Computed values

orthorhombic C<sub>2</sub>N<sub>2</sub>S<sub>2</sub>Se (Pnma, #62) (at 1 GPa) was studied in DD-RSH-CAM, where its theoretical electronic band gap equals 4.12 eV.